Simulation summary

## ScAuGa5 (No. 123)
r2SCAN results
absorption of a small sphere in water (400 to 700 nm): 12 μm²/μm³
absorption of a small sphere in water (700 to 1350 nm): 3.4 μm²/μm³

## BaRh2BiSb (No. 11)
r2SCAN results
absorption of a small sphere in water (400 to 700 nm): 25 μm²/μm³
absorption of a small sphere in water (700 to 1350 nm): 7.1 μm²/μm³